DFT results

2H-tungsten disulfide, electron transport
functional: r²SCAN+SOC
remark: The undoped crystal's own electrons and holes change the coefficient by 10 μV/K or more up to 10¹⁸ per cm³ at 900 K, and the second set's often at heavier doping and lower temperature too. Those values hang on the gap, and on giving electrons and holes the same relaxation time. r2SCAN usually makes a gap too narrow. HSE06 gives these bands a gap of 1.51 eV
300 K Seebeck coefficient when doped to 1e+18 carriers per cubic centimeter: -577 uV/K
300 K Seebeck coefficient when doped to 1e+19 carriers per cubic centimeter: -380 uV/K
300 K Seebeck coefficient when doped to 1e+20 carriers per cubic centimeter: -194 uV/K
300 K Seebeck coefficient when doped to 1e+21 carriers per cubic centimeter: -75 uV/K